First-principles data

substitutional As at the Ni site 1.4 Å below the Al-terminated NiAl(100) surface by BEEF-vdW on rescaled rev-vdW-DF2 geometries (remark: the same calculation in rev-vdW-DF2 missed its lab check on pure metals; the clean slab may be magnetic; metastable, as the impurity lies over 1 eV lower away from the site) → substitution energy (As taken from gaseous AsH3 minus 3/2 H2, Ni returned to ferromagnetic solid Ni) 1.70 eV
elementary step MoO2Br2* + B* → MoO2Br* + BBr* on Mo(321) by optB88-vdW//rev-vdW-DF2 (remark: the same calculation in rev-vdW-DF2 missed its lab check; the saddle has no imaginary mode on a rigid slab; close to its periodic image, so may depend on the cell's size; the barrier may be too low, as DFT didn't follow the whole path) → activation barrier from the separately adsorbed reactants 1.43 eV
short-circuited SrRuO3/BaTiO3/SrRuO3 (001) capacitor with a tetragonal P4mm film and SrO-terminated electrodes, 9 cation planes thick, ending in TiO2, cubic perovskite SrRuO3 strained to fit the film, abrupt single-domain model, polarity named as it started, at the interface that the polarization points away from by r2SCAN+rVV10 (remark: not checked against measurements; the film lost most of its polarization as it relaxed) → distance from the film's outermost cations to the electrode's first plane 1.91 Å, buckling of the electrode's first plane 0.00 Å, Bader charge of the nearer half of the electrode 1.30 e/nm², mean Bader charge of the film's outermost O -1.31 e, greatest height of the film's O beyond its outermost cations 0.03 Å
zinc blende GaN with Zn on 2.08% of the cation sites and O on 2.08% of the anion sites, stress-free, one quasi-random Ga47ZnN47O cell by DFT (r2SCAN) (remark: not checked against measurements) → lattice constant a 4.501 Å